Computed values

formula  symmetry  functional  remark  E_form [eV per atom]
TiRuPtCu  Pmmm, orthorhombic  SCAN+rVV10  -  -0.6
NbBrCl  P3m1, trigonal  HSE06+D3(BJ)  doubtful: the cells may be in different spin or electronic states, so their differences needn't come from the stated change  -1.0